The reaction NH3(g) + H* → NH2* + H2(g) (exchange with a surface group; the molecule's H atom bonds to the surface group's H atom, and the rest of the molecule stays on the surface) at a surface Ga atom on H-covered GaN(0001) surface (three out of four top-layer atoms carry H, 1.05 nm² simulation cell) was studied in ωB97M-V//r2SCAN+rVV10 (remark: not checked against measurements), where its adsorption energy before reaction (negative if bound) equals -2.02 eV, its reaction energy (from the separated reactants to the separated products) equals -0.40 eV, its reaction energy (from the separated reactants to the adsorbed products, before desorption) equals -0.65 eV and its desorption energy of the gaseous product equals 0.24 eV.
Within LAK on r2SCAN geometries, an O atom (bonded to 1 In and 2 Ga; to 2 In and 2 Ga without the defect; 3.69 Å from the defect) at an O vacancy (charge 0; the missing O was bonded to 2 In and 1 Ga; nearest metals In at 1.7 Å, In at 1.8 Å, Ga at 2.4 Å, In at 3.0 Å and Ga at 3.4 Å) in amorphous In-Ga-Zn oxide (In:Ga:Zn = 3:2:1) (remark: such values missed their lab check; a learned potential made the glass) is found to have a quadrupole coupling C_Q of ¹⁷O of 4.55 MHz.
Within transition-state theory on optB88-vdW//r2SCAN+rVV10, RuO4 adsorbed on a full inhibitor layer of benzotriazole (bound by benzotriazole + OH* → C6H4N3* + H2O; 2.1 per nm²), less one molecule per cell, on amorphous SiO2 surface with an OH density of 4.1 nm⁻² (1.45 nm² periodic slab, gas held at 10 Pa) (remark: not checked against measurements; one patch of a glass that a learned potential made; the reference layer relaxed to a lower form; the slab has a lower form; with estimated vibrations) is found to have a log10 of the equilibrium fractional coverage by the intact molecule, ignoring reactions (250 °C) of -6.7.
SiH3Br on Mo(110) was studied in detailed balance with unit sticking on RPBE//rev-vdW-DF2 (remark: the same calculation in rev-vdW-DF2 missed its lab check on binding energies; some starts fell apart, so it may be short-lived), where its log10 of the desorption rate constant in s⁻¹ (200 °C) equals -3.1, its log10 of the desorption rate constant in s⁻¹ (300 °C) equals 0.3 and its log10 of the desorption rate constant in s⁻¹ (400 °C) equals 2.7.
Within PBEsol, cubic Al3Sc [Pm-3m] (L12, pulled along [100], free to relax laterally and in shear) is found to have a true tensile stress (at 1% tensile strain) of 1.79 GPa, a true tensile stress (at 2.5% tensile strain) of 4.34 GPa, a true tensile stress (at 5% tensile strain) of 8.00 GPa, a true tensile stress (at 7.5% tensile strain) of 11.0 GPa, a true tensile stress (at 10% tensile strain) of 13.0 GPa and a true tensile stress (at 12.5% tensile strain) of 14.1 GPa.
Interstitial H in β-Si3N4 [P63/m] (charge 0, spin 1/2, about C3h symmetry, nucleus: Si with 4 N at 1.73 to 1.74 Å, 3.96 Å from the atom with the most spin, mean of 6 alike) was studied in DD-PBE0 on HSE06 geometries (remark: this charge is never the stable one; the isotropic part lacks core polarization), where its isotropic ²⁹Si hyperfine coupling a equals 0.44 MHz and its axial ²⁹Si hyperfine coupling b (A∥ = a + 2b) equals -0.21 MHz.
Within CCSD(T)//PBE0-D3(BJ), the gas-phase reaction La(OMe)3 → LaH(OMe)2 + HCHO (remark: not checked against measurements; the saddle lies below the separated products; a lower saddle may have been missed) is found to have an activation enthalpy at 298 K (one step) of 190.1 kJ/mol.
Within r2SCAN, hexagonal AlN [P6_3mc] (wurtzite-type, stretched along [0001] with transverse and shear stresses relaxed to zero) (remark: on a k-mesh that may miss the band edges) is found to have a computed band gap (at 0% tensile strain) of 4.93 eV, a computed band gap (at 1% tensile strain) of 4.93 eV, a computed band gap (at 2.5% tensile strain) of 4.88 eV, a computed band gap (at 5% tensile strain) of 4.56 eV, a computed band gap (at 7.5% tensile strain) of 4.21 eV and a computed band gap (at 10% tensile strain) of 3.84 eV.
the planar defect with a translation vector near [0.61 -0.59 0.55] derived from the (2 3 1) anti-phase boundary of shift 1/2[1 -1 1] in RuAl with the CsCl structure was studied in r2SCAN + Landauer transport (remark: this method missed its lab check on pure metals' clean boundaries; it slid to another displacement vector as it relaxed), where its specific resistance equals 1.45 fΩ m², its mean electron reflection probability equals 66.5 % and its Landauer conductance per area equals 0.4587 ×10¹⁵ S/m².
Within rev-vdW-DF2, the reaction RuO(tmm)* → Ru(tmm)* + O* on Ru(10-11) (tmm: trimethylenemethane) (remark: this method puts whole depositions too far uphill) is found to have a reaction energy (each species adsorbed separately) of -0.12 eV.
Within r2SCAN, C-for-Si substitution at the (111) twin interface in MnP-type NiSi (Γ = 1/1.14 atoms/nm²) (remark: not checked against measurements) is found to have a segregation energy from a substitutional site in bulk NiSi (negative if bound) (most stable site) of -1.15 eV.
a Pca2_1 Hf0.5Zr0.5O2 (111) slab in vacuum (5 cation layers) (polar axis c, Hf and Zr in alternate planes, with 1 × (O replaced by N on the positive face and O replaced by F on the negative face) per 45 Å² cell) was studied in r2SCAN+rVV10 (remark: not checked against measurements), where its mean bond length of F bound to 2 cations (at the polarization's negative face) equals 2.17 Å, its mean Bader charge of F bound to 2 cations (at the polarization's negative face) equals -0.78 e, its mean bond length of O bound to 2 cations (at the polarization's negative face) equals 1.99 Å, its mean Bader charge of O bound to 2 cations (at the polarization's negative face) equals -1.26 e, its mean bond length of O bound to 3 cations (at the polarization's negative face) equals 2.15 Å and its mean Bader charge of O bound to 3 cations (at the polarization's negative face) equals -1.33 e.
an O vacancy in amorphous InGaZnO4 of low density (4.75 g/cm³) (mean over samples) was studied in HSE06 (remark: a learned potential made the glass; not checked against measurements; the RPA puts such levels lower in energy), where its transition level below conduction band (+2/0, between each charge's most stable site) equals 0.19 eV.
Within HSE06-D3(BJ)//r2SCAN+rVV10, the reaction [C4H9O3P]H* + HfCp(NMe2)3 → [C4H9O3P]Hf(C5H5)(NMe2)2* + HNMe2 (HfCp(NMe2)3 = (cyclopentadienyl)tris(dimethylamido)hafnium) at a full inhibitor layer of butylphosphonic acid (bound by BuPO3H2 + OH* → PC4H10O3* + H2O; 3.3 per nm²), less one molecule per cell, on amorphous HfO2 surface with an OH density of 6.7 nm⁻² (supercell area of 1.19 nm²) (remark: not checked against measurements; one patch of a glass that a learned potential made) is found to have a reaction energy (from the separated reactants to the adsorbed products) of -1.22 eV and a reaction energy (from the separated reactants to the separated products) of -1.23 eV.
Within r2SCAN+rVV10, a polar orthorhombic HfO2(111) thin film (space group Pca2_1) with platinum (111) top and bottom electrodes shorted together (6 cation planes thick, fcc Pt strained to fit the film, abrupt single-domain model, polarization counted from cubic fluorite, planes counted from the interface that the polarization points away from) (remark: not checked against measurements; an electrode reconstructed) is found to have an out-of-plane polar cation-anion offset in cation plane 1 of 0.14 Å, an out-of-plane polar cation-anion offset in cation plane 2 of 0.17 Å, an out-of-plane polar cation-anion offset in cation plane 3 of 0.17 Å, an out-of-plane polar cation-anion offset in cation plane 4 of 0.17 Å, an out-of-plane polar cation-anion offset in cation plane 5 of 0.17 Å and an out-of-plane polar cation-anion offset in cation plane 6 of 0.23 Å.
Within HSE06, a Si dangling bond (backed by three N) with added Cl near the interface of SiO2 on Si3N4 (in the amorphous Si3N4, 6.8 Å away from interface 1) (remark: one site in one model; the site was built around H, so may be tight; a lower structure may be missing; not checked against measurements) is found to have a passivation reaction energy (negative if exothermic) exchanging atoms with Cl2 molecules (Fermi level at mid-gap of amorphous Si3N4) of -0.84 eV and a passivation reaction energy (negative if exothermic) from HCl, releasing 1/2 H2 (Fermi level at mid-gap of amorphous Si3N4) of 0.14 eV.